We ran TASK on O_i near the a-Al$_2$O$_3$/a-In$_3$GaZn$_2$O$_8$ interface (a-Al$_2$O$_3$, 2.9 Å from interface 2, neighbours 2 Al + 1 In at q = +2, 2 Al + 1 Zn at q = -2) (remark: one site in one model; one charge is only metastable; the glass itself may hold the carrier; includes a wider rearrangement of the stack; the defect moves or rebonds away from this site; its depth differs with its charge; the same calculation in HSE06 missed its lab check) and found that its trap energy E$_T$ − E$_V$ for the +2/+1 transition, with respect to the a-In$_3$GaZn$_2$O$_8$ valence band is -0.41 eV.